DFT results

We ran r2SCAN+DMFT at 600 K with no U on the anions on Mn₃Se₂S₄ [P3m1, No. 156] and found that its photon energy at α = 5 × 10⁴ cm⁻¹ for an insulator in DMFT is 0.7 eV, its solar-weighted absorptance of the 200-nm-thick insulator film from dynamical mean-field theory is 93 %, its α_DMFT(λ = 633 nm) is 30.8 per μm and its reflectivity at 633 nm (DMFT) is 38 %.